With r2SCAN on r2SCAN+rVV10 geometries, we obtain for an N atom (bonded to 2 C and Si) of intact adsorbed SiMe2(NMe2)2 on dried amorphous SiO2 substrate with exposed, strained silicon sites and 1.4 × 10¹⁴ free OH groups per cm² (at a coverage of 0.69/nm²) (remark: one small patch, and a learned potential made the glass; the surface is metastable, as it has a lower form) a ground-state Bader charge of N of -1.56 e, a Q_Bader of N (final state, incl. core-hole charge) of -1.34 e and a core-hole-induced increase in the adsorbate's Bader electron count (overestimates CT) of 0.07.
Calculations on an N atom (bonded to 2 C) of intact adsorbed 1,2,4-triazole on 1 ML H(fcc)/Ru(0001) (at a coverage of 0.99/nm²) with r2SCAN on r2SCAN+rVV10 geometries (remark: a charge-transfer final state, so the main line may lie higher) yield a Q_Bader of N (final state, incl. core-hole charge) of -1.16 e and a core-hole-induced increase in the adsorbate's Bader electron count (overestimates CT) of 0.59.
With r2SCAN on r2SCAN+rVV10 geometries, we obtain for a surface N atom (bonded to 2 H and Si, and to Si of the adsorbate; level with the adsorbate-free surface's top heavy atom) beside intact adsorbed SiH2I2 on NH2/NH-terminated β-Si3N4(0001) with 6.0 NH2 nm⁻² and 6.0 NH nm⁻² (at a coverage of 0.67/nm²) a ground-state Bader charge of N of -1.71 e and a Q_Bader of N (final state, incl. core-hole charge) of -1.53 e.
With r2SCAN on r2SCAN+rVV10 geometries, we obtain for an N atom (bonded to N and O) of intact adsorbed N2O on hydroxylated monoclinic HfO2(-111), with 2.3 terminal OH and 2.3 bridging OH per nm² (coverage 0.76 per nm²) a ground-state Bader charge of N of -0.08 e.